First-principles data

HSE06 gives Al on Y's site in cubic Y2O3 (space group Ia-3) (in its lowest form at each charge) (remark: not checked against measurements) a relaxation volume for q = +1, E_F at the VBM of -11.3 Å3 and a relaxation volume in charge state +1 with the Fermi level at the conduction band minimum of -6.7 Å3.
HSE06 on r²SCAN+rVV10 geometries gives the P21/c monoclinic phase of Hf0.5Zr0.5O2 with Al dopants at 12.5% of cation sites and charge-neutralizing O vacancies at 3.12% of sites (clamped to the polar phase's (111) plane at +2% biaxial strain, in its own lowest orientation, one quasi-random Hf14Zr14Al4O62 cell) (remark: not checked against measurements) a calculated band gap (counting any defect levels) of 5.05 eV.
rev-vdW-DF2//r²SCAN+rVV10 gives the reaction O-H* + Hf(NMe2)4 → O-Hf(NMe2)3* + HNMe2 (Hf(NMe2)4 = tetrakis(dimethylamido)hafnium) at a full inhibitor layer of ethanol (bound by EtOH + OH* → C2H5O* + H2O; 5.6 per nm²), less one molecule per cell, on Cu2O(100) model of the Cu native oxide, with 5.6 bridging OH sites per nm² (1.43 nm² cell) (remark: not checked against measurements) an E_TS − E(separated reactants) of 0.65 eV, a surface reaction barrier starting from the adsorbed state of 1.21 eV, an energy of the adsorbed products relative to the separated reactants of 0.24 eV and a ΔE_rxn (separated reactants → separated products) of 0.00 eV.
one-shot HSE06 on r²SCAN+rVV10 orbitals and geometries predicts that a free-standing (111) film of 5 cation layers cut from monoclinic (P21/c) Hf0.5Zr0.5O2 (Hf and Zr in alternate planes, at -3% biaxial strain, bare) (remark: not checked against measurements; the k-mesh can miss a band edge) has an ionization potential (IP) at the face with the higher vacuum level of 8.07 eV, a depth of the valence band maximum below the lower of the two surface vacuum levels of 8.03 eV, an E_vac − E_CBM at the surface with the higher vacuum level of 2.26 eV, an EA (lower-vacuum-level face) of 2.22 eV and a calculated band gap (counting any surface states) of 5.81 eV.
r²SCAN+rVV10//rev-vdW-DF2 gives the dissociation of adsorbed SiCl3OH into adsorbed SiCl3 and OH on the Si-terminated Mo5Si3(110) surface (remark: not checked against measurements) a reaction energy for separately adsorbed reactants and products of -0.72 eV.
r2SCAN gives an interstitial N2 in amorphous InGaZnO_x (In:Ga:Zn = 4:1:1) (charge 0, as an N2 molecule, with N bonded to no metal, and N bonded to no metal) (remark: a learned potential made the glass) a distance between the two bonded nitrogen atoms of 1.095 Å, a highest local vibrational mode frequency of the defect (harmonic, frozen host) of 2372 cm^-1 and a ⟨q_Bader⟩ of those N atoms of -0.05 e.
HSE06 on r²SCAN geometries predicts that an In atom (bonded to 6 O; 3.78 Å from the defect) at interstitial H (charge -1; as H on metal; nearest metals Ga at 1.6 Å, In at 2.5 Å, In at 2.5 Å, Zn at 2.6 Å and Ga at 2.6 Å) in reduced-density amorphous InGaZnO4 (ρ = 5.53 g cm⁻³) (remark: such values missed their lab check, which had only other elements; a learned potential made the glass; usually not the lowest form at this charge) has a ¹¹⁵In C_Q of 218 MHz.
r²SCAN+rVV10 predicts that the reaction Sb (adatom) + Si (top layer) → Sb (top layer) + Si (adatom) (incorporation of an adatom) on clean Si(001)-(2×1) under −1.5% biaxial strain (2.29 nm² cell) has an average Sb adatom–substrate bond length of 2.61 Å and a mean length of the bonds between antimony in the uppermost layer and neighbouring host atoms of 2.61 Å.
r²SCAN+rVV10 gives the band of the O-H stretch of OH bonded to Si (the lower in wavenumber of 2 such; one mode per cell) at the reacting site before the step O-SiH2I* + H2O → O-SiH2(OH)* + HI (earlier: SiH2I2 binds at O-H and loses I as HI) on α-cristobalite SiO2(101) surface with 4.9 single silanol groups per nm² (1.6 nm² cell) (remark: such values missed their lab check in r2SCAN+rVV10) a ν̃_harm of 3694 cm^-1, an anharmonicity-corrected wavenumber (Morse model) of 3490 cm^-1 and a harmonic frequency with H replaced by D of 2691 cm^-1.
rev-vdW-DF2 gives CH3C(CH2)CH3(ads) → CH3C(CH2)CH2(ads) + H(ads) on TiN(100) with mixed N/Ti termination (remark: not checked against measurements) a reaction energy for separately adsorbed reactants and products of 0.46 eV.
HSE06 gives the vacancy–O complex (V_{Si}–O_{C}) in 4H-SiC (in its lowest form at each charge) (remark: not checked against measurements) a lowest principal value of the elastic dipole tensor for q = +1, E_F = E_VBM (positive = expansive) of -4.7 eV, an elastic dipole P_mid (intermediate eigenvalue, positive for outward expansion of the crystal), charge +1, E_F = VBM of -1.3 eV and a highest principal component of the elastic dipole tensor, P_max (charge state +1, Fermi level at the valence band maximum, positive for expansion of the host) of 9.0 eV.
r²SCAN on r²SCAN+rVV10 geometries predicts that reacted CH2 (turned into CH3 (with H from the slab, on O)) on amorphous HfO2 with 6.7 OH per nm² (coverage 0.84 per nm²) (remark: one small patch, and a learned potential made the glass; other products may be lower) has a ΔE_vac relative to the adsorbate-free surface of -0.01 eV.
PBE0-D3(BJ)/SMD//B3LYP-D4 predicts that hydrolytic Si–N scission by liquid H2O in a Si(NH2)2F-NHSiH3 cluster representing silicon nitride (3 further explicit waters, in pure water, associative path) (remark: this method missed its lab check; ωB97M-V's Si-N barriers are far below those from measured etch rates) has a largest free energy barrier at 25 °C measured from the reactants or any preceding minimum of 51.1 kJ mol⁻¹ and a base-10 logarithm of the per-bond Eyring rate (s⁻¹) in neat water at 25 °C of 3.8.
PBEsol predicts that wurtzite Al0.67Sc0.33N with La on 8.33% of the cation sites ((0001) film at 0% biaxial strain, one quasi-random Al28Sc16La4N48 cell, single domain) (remark: not checked against measurements) has an elastic modulus C11 of 241 GPa, an elastic modulus C12 of 135 GPa, an elastic modulus C13 of 120 GPa, an elastic modulus C33 of 193 GPa and an elastic modulus C44 of 77 GPa.
r²SCAN ΔSCF on HSE06 geometries gives a Si atom (bonded to 3 O at 1.64 to 1.73 Å and 1 Hf at 2.83 Å; 1.3 Å from the defect's centre; 0.4 Å into the amorphous SiO2 from the interface) at an O vacancy (charge -1; spin moment 1 μB; 0.3 Å into the orthorhombic Hf0.5Zr0.5O2 from the interface) in a stack of o-Hf0.5Zr0.5O2(100) on a-SiO2 (remark: atoms' shifts narrowly missed their lab check; one small model of the interface; the alloy is an ordered stand-in; the mean of any spin-split line; the frozen core made Si's shifts 12% too large in test molecules) a ΔE_B(Si 2p) referenced to the average line position inside the a-SiO2 layer without the defect of -2.49 eV.
B3LYP-D4/C-PCM with no outer waters predicts that the uncharged aqueous species [Cu(C5H7O2)(H2O)] (distorted T-shaped, singlet, ligand bound by 2 carbonyl O; ligand, in any protonation state: acetylacetonate) has a shortest bond length from Cu to the ligand's carbonyl O of 1.943 Å, a longest bond length from Cu to the ligand's carbonyl O of 2.105 Å and a Cu–OH2 bond length of 1.986 Å.